Simulation summary

Within HSE06, SrCo2PAs (I4mm, #107) is found to have a net magnetic moment of 0.36 μB per atom.
Within LDA+SOC, Ir8Co (1 0 0) (I4/mmm, #139) (4.0 Å thick layer) is found to have a net magnetic moment of 0.24 μB per atom.
Within r2SCAN+SOC, Ca2RuIrO6 (C2/m, #12) is found to have a net magnetic moment of 0.22 μB per atom.
Within PBEsol+U, RbMgCrF6 (11-20) (P312, #149) (5.2 Å thick layer) is found to have a net magnetic moment of 0.33 μB per atom.
MnCrFe4Pt2Pd4 (P-1) was studied in BEEF-vdW, where its net magnetic moment equals 1.64 μB per atom.
Within r²SCAN, CrCo2Ge (Cmmm, #65) is found to have a net magnetic moment of 1.00 μB per atom.
A sheet of FeMoO4Cl (P4/nmm) (2 layers) was studied in HSE06 (remark: not the ground state), where its net magnetic moment equals 0.71 μB per atom.
RhCo (1 1 0) (P4mm, #99) (3.7 Å thick layer) was studied in PBEsol, where its net magnetic moment equals 1.28 μB per atom.